Simulation summary

PET-OMat-S (machine-learned potential) run on VMo4GeSi2 in I4/mcm finished: formation energy = -0.35 eV per atom
HSE run on La₆RhCo in R-3, rhombohedral (remark: doubtful: it includes the strain energy of another functional's geometry) finished: formation energy = -0.21 eV per atom